Computed values

We ran hybrid DFT (HSE06) on orthorhombic Y3Sc4N7 in Immm, no. 71 and found that its calculated largest eigenvalue gap in the neighborhood of the Fermi level is 0.986 eV and its calculated occupied-unoccupied gap is 0.986 eV.

When Te substituting for P (next to 4 Al) in GaAl2P3 in P63mc (1 in 18) is calculated with hybrid DFT (HSE06), the calculated largest eigenvalue gap in the neighborhood of the Fermi level is 2.087 eV and the calculated occupied-unoccupied gap is 0.000 eV.

We ran hybrid DFT (HSE06) on a neutral Ga-on-Y antisite (site 1 of 2) in YGaO3 in C2/c (40-atom cell) and found that its calculated largest eigenvalue gap in the neighborhood of the Fermi level is 4.599 eV and its calculated occupied-unoccupied gap is 4.599 eV.

We ran hybrid DFT (HSE06) on a neutral Cd vacancy (site 2 of 2) in MgCd3Te4 in I-42m (32-atom cell) and found that its calculated largest eigenvalue gap in the neighborhood of the Fermi level is 1.876 eV and its calculated occupied-unoccupied gap is 0.000 eV.